Crystal & Space group & Theory & D(E) averaged from about 0.4 eV below to about 0.4 eV above EF [states/eV per atom] \\
\hline
orthorhombic Cu3ZnAl2 & Imma, no. 74 & AM05 & 0.189 \\